DFT results

When RhO2 (P42/mnm) is calculated with DFT (LDA), the density of states within about 0.4 eV of the Fermi level is 0.570 states/eV per atom.
We ran DFT (LDA) on a (010) film of HfVO4 (about 13 Å thick ({110} on the underlying tetragonal axes)) and found that its work function is 5.2 eV.